First-principles data

MgO (space group Fm-3m), B on Mg's site next to Na on Mg's site, charge 0, atom: Na with 6 O at 2.15 to 2.24 Å and 1 B at 2.44 Å, part of the defect by HSE06 ΔSCF on r²SCAN geometries (remark: such values missed their lab check, which had only other elements) => Na 1s core-level shift with respect to Na_Mg in the -1 charge state 0.87 eV